DFT results

MgTa2O6 (001) surface (space group P42/mnm, tetragonal), 18.4 Å film | DFT (PBEsol) | ionization potential: 7.4 eV
wurtzite GaP, neutral antisite phosphorus on the gallium sublattice (PGa), 36-atom cell, Ga-rich | DFT-LDA (remark: doubtful: it includes the strain energy of another functional's geometry) | formation energy: 3.3 eV
MoO3-II (space group P21/m), sheet, 1 layer | rev-vdW-DF2 | hole mass (harmonic mean over directions): 1.194 m_e
MnBr2, lithium-for-manganese substitution (LiMn) in a sheet, 25% Li | PBE+U | work function: 6.6 eV
HgSnCO (11-20) surface (space group R3m, rhombohedral), 7.2 Å film | SevenNet-0 (machine-learned potential) | surface energy: 0.6 J/m²
trigonal Te (space group P3121), As substituting for Te, 1 in 27 | PET-MAD-S 1.6 (machine-learned potential) (remark: doubtful: it includes the strain energy of another functional's geometry) | substitution energy: 0.5 eV
NiTiCl6 (space group R3, rhombohedral) | DFT (PBE) | net magnetic moment: 0.2 μB per atom
ScGaIn2O6 (space group R3) | SCAN (remark: doubtful: it includes the strain energy of another functional's geometry) | energy of mixing from ScInO3 and GaInO3 in the R3c structure: 3.836 meV/atom
ordered CuIn0.5Al0.5O2 (space group P-3m1, trigonal) | PBE+D3(BJ) | mean electron effective mass: 0.50 electron masses
zinc-blende GaBi | revPBE | calculated band gap: 0.0 eV
InGa2AlAs3N (space group Cm, monoclinic) | DFT (PBEsol) | volume: 21 Å³ per atom
BiSbSeTe2 (space group R3m), sheet, 2 layers | DFT-LDA (remark: doubtful) | ionization potential: 4.9 eV